First-principles data

Ti5Co3 in P4/mmm
functional: r2SCAN+rVV10
DOS within ~0.4 eV of EF: 0.754 states/eV per atom
electron spin polarization in an energy window around EF: 18.59 %
maximum atom-resolved spin moment: 1.343 μ_B